First-principles data

r2SCAN+rVV10 predicts that CsRb2TaPo4 [I-42m] has a ⟨V_Bader⟩(Cs) of 41.0 Å³, a ⟨V_Bader⟩(Rb) of 31.8 Å³, a ⟨V_Bader⟩(Ta) of 21.0 Å³ and a ⟨V_Bader⟩(Po) of 59.7 Å³. GW (G0W0@r2SCAN) predicts that β-chromium(III) phosphate has a theoretical E_gap of 4.2 eV. r²SCAN gives LaAlUO6 [P-31c] an energy above the ground-state hull of 79 meV/atom, a cohesive energy of 6.75 eV/atom, a volumetric mass density of 6.60 g/cm3 and a ΔHf (incl. SOC) of -3.443 eV/atom. r²SCAN gives monoclinic Ca3Ga4Ge2 [#12] a principal component of the electric field gradient at the germanium site of -3.93 ×10²¹ V/m², a (Vxx − Vyy)/Vzz at the Ge site of 0.00, a magnitude of CQ(Ge) of 18.6 MHz and a highest ν_NQR(Ge) of 3.11 MHz. r²SCAN predicts that orthorhombic perovskite CaOsO3 has a shear modulus of 75.5 GPa, an E of 201 GPa, a negative ratio of transverse to axial strain of 0.33, a volumetric mass density of 8.05 g/cm3, an incompressibility K of 197 GPa and a universal anisotropy factor AU of 1.0. r2SCAN+rVV10 gives Cs2TlInCl4 [P2/m] a number of electrons in occupied 5p states per Cs atom of 6.0, a normalized first moment of the occupied Cs 5p projected density of states about the VBM of -7.52 eV, a number of electrons in occupied 6s states per Tl atom of 1.9, a normalized first moment of the occupied Tl 6s projected density of states about the VBM of -3.70 eV, a number of electrons in occupied 6p states per Tl atom of 0.7 and a number of electrons in occupied 5s states per In atom of 1.9. r²SCAN predicts that Nb3Zn2N [P4132] has a Re(ε) at 633 nm of 4.1 and an imaginary part of the dielectric constant at a wavelength of 633 nm of 28. r2SCAN+rVV10 shifted to the HSE06 gap predicts that orthorhombic ordered CsCd0.5Zn0.5P [#72] has a theoretical absorption threshold measured from the band-gap energy of 0.91 eV, a direct absorption onset at α = 10 μm⁻¹ of 2.76 eV, a 589 nm absorption coefficient due to k-conserving transitions of 4.3 per μm and a maximum theoretical PV efficiency for a 0.5-micrometer-thick absorber (direct absorption only) of 11.8 %. r²SCAN predicts that monoclinic Mg3Cu2Ga4 [#12] has a CIELAB lightness of 86, a CIELAB a* of -2, a CIE 1976 b* coordinate of -3 and a CIELAB chroma C* of 3. r²SCAN predicts that Mn2CoAl [F-43m] has a Re(ε) at 633 nm of 10 and an imaginary part of the dielectric constant at a wavelength of 633 nm of 27. r²SCAN gives CePu2PN5 [I4/mcm] a P–N nearest-neighbor distance of 1.65 angstrom, a Pu–N nearest-neighbor distance of 2.37 angstrom and a Ce–N nearest-neighbor distance of 2.69 angstrom. r²SCAN predicts that AgAu5Sb [P4/mmm] has an Au–Sb nearest-neighbor distance of 2.86 angstrom and an Ag–Au nearest-neighbor distance of 2.90 angstrom. HSE06 gives haidingerite (CaHAsO4·H2O) a theoretical E_gap of 6.3 eV. r²SCAN predicts that monoclinic HgPdP2O7 [#15] has a ⟨V_Bader⟩(Hg) of 21.1 Å³, a ⟨V_Bader⟩(Pd) of 18.3 Å³, a ⟨V_Bader⟩(P) of 2.9 Å³ and a ⟨V_Bader⟩(O) of 15.4 Å³. r²SCAN gives tetragonal ZrMnNiAl5 [#107] an atomic volume of 15 Å3/atom. r2SCAN+rVV10 shifted to the HSE06 gap gives triclinic TlAg2SnBr8 [#2] a theoretical absorption threshold measured from the band-gap energy of 0.15 eV, a direct absorption onset at α = 10 μm⁻¹ of 0.68 eV and a maximum theoretical PV efficiency for a 0.5-micrometer-thick absorber (direct absorption only) of 13.2 %. r²SCAN predicts that cubic Co2AlSi [#225] has a B0 of 222 GPa. r2SCAN+rVV10 predicts that monoclinic ordered BaSb0.5As0.5 [#8] has a ħω_p of 0.21 eV, a root-mean-square Fermi velocity of 2.05 ×10⁵ m/s, a minimum plasma frequency of 0.16 eV and a max. plasma freq. of 0.27 eV. HSE06 predicts that cubic TiMnCoGe [#216] has a theoretical E_gap of 1.2 eV. r²SCAN gives tetragonal La2Pt4Al3Si [#115] an absorptive part of the interband relative permittivity at 3 eV of 7.9 and an absorptive part of the interband relative permittivity at 5 eV of 8.6. r2SCAN+rVV10 predicts that rhombohedral FrBS2 [#167] has a theoretical direct gap Eg^dir of 3.16 eV, a theoretical fundamental gap including spin–orbit effects of 3.13 eV and a theoretical smallest direct gap including spin–orbit coupling (SOC) of 3.13 eV. r²SCAN predicts that Sc4Sn3 [I-43d] has an atomic volume of 24 Å3/atom. HSE06 gives monoclinic RbGaS2 [#15] a theoretical direct gap Eg^dir of 3.85 eV and a theoretical fundamental gap including spin–orbit effects of 3.85 eV. r2SCAN+U gives K2NpCl7 [C2/c] a magnetic moment per atom of 0.2 μB/atom.